- C₂H₄O₆P₂Sn₂ [P2₁/c]: r2SCAN+rVV10 mean Bader charge on tin atoms 1.50 e, mean Bader charge on hydrogen atoms 0.06 e, mean Bader charge on carbon atoms -0.69 e, mean Bader charge on phosphorus atoms 3.66 e, mean Bader charge on oxygen atoms -1.53 e
- Ni₂SnBi [Pmmn]: r2SCAN interband ε_2 at 0.5 eV 92, interband ε_2 at 0.75 eV 49, interband ε_2 at 1 eV 33, interband ε_2 at 1.25 eV 24, interband ε_2 at 1.5 eV 22, interband ε_2 at 2 eV 15
- La₃SnO₆ [Cmc2₁]: r2SCAN Re(ε) at 633 nm 3.0, imaginary part of the dielectric function at 633 nm 1.1
- MgSc₄S₅ [I4/m]: r2SCAN λ_dip (reflectance) 440 nm, R_min at the reflectivity dip 3 %